crystal  symmetry  case  method  result
Zr3InN4  Pm-3m  -  DFT (PBE)  ν_H 0.285; longitudinal sound velocity v_l (polycrystalline) 6.892 km s⁻¹; S-wave velocity of the polycrystalline material 3.777 km s⁻¹; Debye temperature derived from elastic moduli 540.2 K
NbWS2Se2  -  nanosheet  DFT (r2SCAN)  density of states N(E) averaged over approximately E_F ± 0.2 eV 0.385 states/eV per atom